Simulation summary

Formula & System & Theory & Remark & Result \\
\hline
gaseous SiF3(SMe) & name: trifluoro(methanethiolato)silane & CCSD(T)//ωB97X-D3(BJ) & not checked against measurements & VIE 10.32 eV; adiabatic ionisation potential (AIP) 9.83 eV; adiabatic EA (anion relaxes to weakly associated fragments) 0.74 eV; E(neutral) − E(anion) at the optimised anion geometry (weakly bound fragments) 4.39 eV \\
gaseous MoClBr & name: bromochloromolybdenum & B2GP-PLYP-D3(BJ)//ωB97X-D3(BJ) & not checked against measurements & VIE 8.59 eV; adiabatic ionisation potential (AIP) 8.43 eV; vertical electron affinity 1.77 eV; adiabatic electron affinity (AEA) 2.46 eV; E(neutral) − E(anion) at the anion's equilibrium geometry 2.77 eV \\
gaseous Ni(EtCp) & name: (ethylcyclopentadienyl)nickel & ωB97M-V//ωB97X-D3(BJ) & - & VIE 6.65 eV \\
gaseous PH(OH) & name: hydrido(hydroxo)phosphorus & B2GP-PLYP-D3(BJ)//ωB97X-D3(BJ) & not checked against measurements & VIE 8.45 eV; adiabatic ionisation potential (AIP) 8.31 eV; vertical electron affinity 0.29 eV; adiabatic electron affinity (AEA) 0.62 eV; E(neutral) − E(anion) at the anion's equilibrium geometry 0.91 eV \\
gaseous SiH3(NEtMe) & name: (ethylmethylamino)silane & ωB97M-V//ωB97X-D3(BJ) & not checked against measurements & VIE 8.41 eV; adiabatic ionisation potential (AIP) 7.96 eV \\
gaseous PO2 & name: phosphorus dioxide & r2SCAN-D4//ωB97X-D3(BJ) & not checked against measurements & VIE 11.65 eV; adiabatic ionisation potential (AIP) 10.88 eV; vertical electron affinity 2.74 eV; adiabatic electron affinity (AEA) 3.10 eV; E(neutral) − E(anion) at the anion's equilibrium geometry 3.33 eV \\
gaseous AlH(OSiMe3) & name: hydrido(trimethylsiloxo)aluminium & r2SCAN-D4//ωB97X-D3(BJ) & not checked against measurements & VIE 7.65 eV; adiabatic ionisation potential (AIP) for forming the rearranged cation 6.49 eV; vertical electron affinity 0.64 eV; adiabatic electron affinity (AEA) 1.04 eV; E(neutral) − E(anion) at the anion's equilibrium geometry 1.49 eV \\
gaseous CBr3I & name: tribromoiodomethane & ωB97M-V//ωB97X-D3(BJ) & - & VIE 9.60 eV \\
gaseous Al(SH)3 & name: tris(sulfanyl)aluminium & r2SCAN-D4//ωB97X-D3(BJ) & not checked against measurements & VIE 9.41 eV; adiabatic ionisation potential (AIP) 9.23 eV; adiabatic electron affinity (AEA) 0.94 eV; E(neutral) − E(anion) at the anion's equilibrium geometry 2.09 eV \\
gaseous ZrOCl & name: chlorooxozirconium & PBE0-D3(BJ)//ωB97X-D3(BJ) & not checked against measurements & VIE 7.30 eV; adiabatic ionisation potential (AIP) 7.20 eV; vertical electron affinity 1.42 eV; adiabatic electron affinity (AEA) 1.48 eV; E(neutral) − E(anion) at the anion's equilibrium geometry 1.55 eV \\
gaseous GeCl(NH2) & name: amidochlorogermanium & ωB97M-V//ωB97X-D3(BJ) & not checked against measurements & VIE 9.96 eV; adiabatic ionisation potential (AIP) 9.52 eV; vertical electron affinity 0.03 eV; adiabatic electron affinity (AEA) 0.50 eV; E(neutral) − E(anion) at the anion's equilibrium geometry 1.28 eV \\
gaseous Ni(dmap)2 & name: bis(1-dimethylamino-2-propoxo)nickel & ωB97M-V//ωB97X-D3(BJ) & not checked against measurements & VIE 6.66 eV; adiabatic ionisation potential (AIP) 6.40 eV; adiabatic electron affinity (AEA) 0.16 eV; E(neutral) − E(anion) at the anion's equilibrium geometry 0.58 eV \\
gaseous GeMe(CF3) & name: methyl(trifluoromethyl)germanium & B2GP-PLYP-D3(BJ)//ωB97X-D3(BJ) & not checked against measurements & VIE 9.39 eV; adiabatic ionisation potential (AIP) 8.85 eV; vertical electron affinity 1.23 eV; adiabatic electron affinity (AEA) 1.37 eV; E(neutral) − E(anion) at the anion's equilibrium geometry 1.47 eV \\
gaseous TiCl3(NHMe) & name: trichloro(methylamido)titanium & ωB97M-V//ωB97X-D3(BJ) & not checked against measurements & VIE 9.88 eV; vertical electron affinity 1.77 eV; adiabatic electron affinity (AEA) 2.36 eV \\
gaseous HfCl(NMe2)2 & name: chlorobis(dimethylamido)hafnium & r2SCAN-D4//ωB97X-D3(BJ) & not checked against measurements & VIE 6.22 eV; adiabatic ionisation potential (AIP) 5.99 eV; vertical electron affinity 0.25 eV; adiabatic electron affinity (AEA) 0.30 eV; E(neutral) − E(anion) at the anion's equilibrium geometry 0.47 eV \\
gaseous ZnMe(NMe2) & name: (dimethylamido)(methyl)zinc & CCSD(T)//ωB97X-D3(BJ) & not checked against measurements & VIE 7.63 eV \\